Calculated properties

With DD-r²SCAN, we obtain for a vacant calcium site (Va(Ca)) in cubic calcium fluoride (spin state with total moment 0 μB for defect charge 0 and 1 μB for defect charge -1) an ε(−1/0) − Ev of 3.57 eV and an Ec − ε(−1/0) of 9.19 eV.
With DD-RSH-CAM, we obtain for interstitial Ti in Al2SbAs (P-4m2) (an ordered alloy) (remark: a lower state may be missing; spin-orbit coupling matters here, and is left out; less sure for a partly filled d or f shell; this method missed its lab check) an ε(+1/+2) − Ev of 0.69 eV and an Ec − ε(+1/+2) of 0.73 eV.
With dielectric-dependent range-separated hybrid r²SCAN, we obtain for F at the S site of monolayer SnS in its puckered, phosphorene-type phase (free-standing) (remark: one charge is never the lowest in HSE06 (negative U); such values missed their lab check) an ε(0/+1) − Ev of 2.04 eV, an Ec − ε(0/+1) of 1.04 eV, a vacuum-referenced (+1/0) charge transition level of -3.63 eV, an ε(−1/0) − Ev of 1.94 eV, an Ec − ε(−1/0) of 1.14 eV and a vacuum-referenced (0/-1) charge transition level of -3.73 eV.
Calculations on an iodine substitutional on selenium (I(Se)) in cubic zinc selenide with DD-RSH-CAM + a hydrogenic model with r²SCAN's band mass (remark: this method missed its lab check) yield an ε(0/+1) − Ev of 3.06 eV and an Ec − ε(0/+1) of 0.02 eV.
With DD-r²SCAN, we obtain for the fluorine–vacancy complex (F(O)–Va(O)) in α-alumina (R-3c) (spin magnetic moments of 0 and 1 μB in charge states +1 and 0, respectively, metastable in charge state +1) an ε(0/+1) − Ev of 7.79 eV and an Ec − ε(0/+1) of 2.36 eV.
With DFT-HSE06, we obtain for a fluorine substitutional on oxygen (F(O)) in wurtzite beryllium oxide (spin magnetic moments of 1 and 0 μB in charge states -2 and -3, respectively, metastable in charge state -3) (remark: one charge is never the lowest (negative U)) an ε(−3/−2) − Ev of 8.88 eV and an Ec − ε(−3/−2) of 0.69 eV.
Calculations on an arsenic substitutional on tellurium (As(Te)) in zinc-blende cadmium telluride (F-43m) with DFT-HSE06 (remark: spin-orbit coupling matters here, and is left out; not converged with the cell's size; not checked against measurements) yield an ε(−1/0) − Ev of 0.26 eV and an Ec − ε(−1/0) of 1.32 eV. When CdTe (F-43m) is measured, the defect level above the valence band is 0.1 eV (for As, acceptor, Te site) and the defect level above the valence band is 92 meV (for As, shallow acceptor, Te site).
Calculations on Cd on Ga's site in beta-Ga2O3 (C2/m) (on the Ga site with 6 O neighbours at a mean 2.00 Å, net spin 1 μB at charge 0 and 0 μB at charge -1) with DD-r²SCAN yield an ε(−1/0) − Ev of 1.61 eV and an Ec − ε(−1/0) of 3.94 eV.
Calculations on the carbon–lanthanum complex (C(O)–La(Hf)) in ordered Hf0.5Zr0.5O2 (Pc) (ordered alloy, lowest-energy configuration for each charge state) with DFT-HSE06 (remark: the pair may not be bound; its two charges lie on unlike sites or axes; not checked against measurements) yield an ε(−3/−1) − Ev of 3.76 eV, a pressure coefficient of ε(-1/-3) − EV of 24 meV/GPa and a d(EC − ET)/dp, -1/-3 level of -14 meV/GPa.
With r²SCAN with HSE06 band edges, we obtain for Pt on Ba's site in tetragonal BaTiO3 (P4mm) (remark: the perfect host is probably unstable at 0 K; spin-orbit coupling matters here, and is left out; less sure for a partly filled d or f shell; the host's gap is unsure) an ε(+1/+5) − Ev of 0.93 eV, an Ec − ε(+1/+5) of 2.38 eV, an ε(0/+1) − Ev of 1.40 eV and an Ec − ε(0/+1) of 1.91 eV.
Calculations on the zinc–vacancy complex (Zn(Ga)–Va(Ga)) in monoclinic IGZO (InGaZnO4) (P2/m) (ordered-cation model, N↑ − N↓ equivalent to 2 μB at q = 0 and 1 μB at q = -1) with DD-r²SCAN yield an ε(−1/0) − Ev of 2.15 eV and an Ec − ε(−1/0) of 1.93 eV.
With HISS, we obtain for the vacancy–fluorine complex (Va(Ga)–F(i)) in wurtzite gallium nitride (spin state with total moment 1 μB for defect charge +1 and 2 μB for defect charge 0) (remark: the spin is unsure; may be a broken-symmetry spin state; the same atoms are lower as another defect; this method missed its lab check) an ε(0/+1) − Ev of 1.59 eV and an Ec − ε(0/+1) of 2.47 eV.
With DD-r²SCAN, we obtain for Sr on Hf's site next to a vacancy of O in monoclinic HfO2 (P21/c) (on the O site with 3 Hf neighbours at a mean 2.08 Å, net spin 0 μB at charge 0 and 1 μB at charge -1) an ε(−1/0) − Ev of 4.78 eV and an Ec − ε(−1/0) of 1.80 eV.
Calculations on the aluminum–hydrogen complex (Al(Si)–H(i)) in low quartz (silica) (spin state with total moment 1 μB for defect charge +1 and 0 μB for defect charge 0) with DFT-HSE06 yield an ε(0/+1) − Ev of 0.19 eV and an Ec − ε(0/+1) of 7.63 eV.
Calculations on Cr on Al's site in Al7BN8 (Cm) (an ordered alloy, on the 4b site with 4 N neighbours at a mean 1.90 Å) with G0W0@r²SCAN + r²SCAN relaxation energies (remark: less sure for a partly filled d or f shell; an unsure finite-size correction; the host's gap may be too narrow; not converged with the cell's size; not checked against measurements) yield an ε(+2/+3) − Ev of 0.94 eV.
Calculations on interstitial Ta in monoclinic ZrO2 (P21/c) with G0W0@r²SCAN + r²SCAN relaxation energies (remark: a lower state may be missing; spin-orbit coupling matters here, and is left out; less sure for a partly filled d or f shell; the host's gap may be too narrow; not converged with the cell's size; not checked against measurements) yield an ε(−1/0) − Ev of 4.74 eV.
With DFT-r2SCAN, we obtain for the titanium–vacancy complex (Ti(Si)–Va(Si)) in 4H-silicon carbide (at the h site of Si and the k site of Si, spin moment 3 μB in charge state -1 and 2 μB in charge state -2) (remark: the same atoms are lower as another defect; the spin is unsure; this method missed its lab check) an ε(−2/−1) − Ev of 1.76 eV and an Ec − ε(−2/−1) of 0.85 eV.
Calculations on N on O's site next to Zn on Sn's site in rutile SnO2 (P42/mnm) (in its lowest form at each charge) with DD-r²SCAN (remark: not checked against measurements) yield an ε(0/+2) − Ev of 2.72 eV, a pressure coefficient of ε(+2/0) − EV of -8 meV/GPa and a d(EC − ET)/dp, +2/0 level of 61 meV/GPa.
With HSE06 + a hydrogenic model with r²SCAN's band mass, we obtain for a zinc substitutional on antimony (Zn(Sb)) in monoclinic BiSbTe3 (P2/m) (chemically ordered alloy) (remark: an unsure finite-size correction; spin-orbit coupling matters here, and is left out; this method missed its lab check) an ε(−1/0) − Ev of 0.00 eV and an Ec − ε(−1/0) of 0.63 eV.
With DFT-r2SCAN, we obtain for interstitial silicon (Si(i)) in silicon-I (spin magnetic moments of 1 and 0 μB in charge states +1 and 0, respectively, metastable in charge state +1) (remark: one charge is never the lowest (negative U); this method missed its lab check) an ε(0/+1) − Ev of 0.51 eV and an Ec − ε(0/+1) of 0.26 eV.
Calculations on vanadium on In's site in free-standing monolayer InSe with DFT-HSE06 (remark: such values missed their lab check) yield an ε(−1/0) − Ev of 1.87 eV, an Ec − ε(−1/0) of 0.40 eV and a vacuum-referenced (0/-1) charge transition level of -4.57 eV.
With DFT-r2SCAN, we obtain for a molybdenum substitutional on titanium (Mo(Ti)) in antiferrodistortive strontium titanate (spin state with total moment 1 μB for defect charge +1 and 2 μB for defect charge 0) (remark: depends on the cell's size; may include a distortion of the host itself; this method missed its lab check) an ε(0/+1) − Ev of 2.11 eV and an Ec − ε(0/+1) of 0.19 eV.
Calculations on C on Y's site in orthorhombic YF3 (Pnma) with DFT-HSE06 (remark: the host's gap may be too narrow; this method missed its lab check) yield an ε(−4/−3) − Ev of 8.23 eV and an Ec − ε(−4/−3) of 2.00 eV.
Calculations on Li on Al's site in GaAl3P4 (P-43m) (an ordered alloy) with r²SCAN with HSE06 band edges + a polaron self-interaction correction (remark: may be too deep) yield an ε(−2/−1) − Ev of 0.95 eV and an Ec − ε(−2/−1) of 1.35 eV.
With G0W0@r²SCAN + r²SCAN relaxation energies, we obtain for interstitial Ni in MgAl2O4 spinel (Fd-3m) (remark: a lower state may be missing; less sure for a partly filled d or f shell; an unsure finite-size correction; the carriers may be the host's own; a charge may not be stable; the host's gap may be too narrow; a doubtful quasiparticle; not converged with the cell's size; not checked against measurements) an ε(+3/+4) − Ev of 1.02 eV.
With r²SCAN+rVV10 with spin–orbit coupling, we obtain for Si at the Ge site of monolayer GeS in its puckered, phosphorene-type phase (free-standing) (remark: one charge is never the lowest in HSE06 (negative U); such values missed their lab check) an ε(−1/0) − Ev of 2.25 eV, an Ec − ε(−1/0) of -0.29 eV and a vacuum-referenced (0/-1) charge transition level of -3.09 eV.
With r²SCAN+rVV10 with spin–orbit coupling, we obtain for Sn_Mo–H_ad complex in free-standing monolayer 2H-MoS2 (remark: such values missed their lab check) an ε(0/+1) − Ev of 0.16 eV, an Ec − ε(0/+1) of 1.57 eV, a vacuum-referenced (+1/0) charge transition level of -5.96 eV, an ε(−1/0) − Ev of 0.95 eV, an Ec − ε(−1/0) of 0.78 eV and a vacuum-referenced (0/-1) charge transition level of -5.17 eV.
With DD-RSH-CAM, we obtain for an iron substitutional on tantalum (Fe(Ta)) in ferroelectric lithium tantalate (remark: less sure for a partly filled d or f shell; an unsure finite-size correction; a charge may not be stable; the carriers may be the host's own; this method missed its lab check) an ε(+4/+5) − Ev of 1.21 eV and an Ec − ε(+4/+5) of 5.34 eV.
With DD-RSH-CAM, we obtain for a carbon substitutional on selenium (C(Se)) in α-germanium selenide (Pnma) (remark: may be too deep; a less sure level) an ε(−1/0) − Ev of 0.18 eV.
With rev-vdW-DF2, we obtain for Cl substituting for an outer S atom in free-standing monolayer TiS3 (remark: depends on the cell's size; a carrier spreads over the cell; such values missed their lab check) an ε(−1/0) − Ev of 0.26 eV, an Ec − ε(−1/0) of 0.04 eV and a vacuum-referenced (0/-1) charge transition level of -5.32 eV.
With r²SCAN with HSE06 band edges, we obtain for Rh on Ga's site in luzonite Ga3AlAs4 (P-43m) (an ordered alloy) (remark: less sure for a partly filled d or f shell; a charge may not be stable) an ε(+1/+2) − Ev of 0.13 eV, an Ec − ε(+1/+2) of 1.54 eV, an ε(−2/−1) − Ev of 1.65 eV and an Ec − ε(−2/−1) of 0.02 eV.
Calculations on Si-for-S substitution in a freestanding 1T-phase ZrS2 monolayer with rev-vdW-DF2 (remark: depends on the cell's size; such values missed their lab check) yield an ε(0/+1) − Ev of 0.96 eV, an Ec − ε(0/+1) of 0.17 eV and a vacuum-referenced (+1/0) charge transition level of -5.63 eV.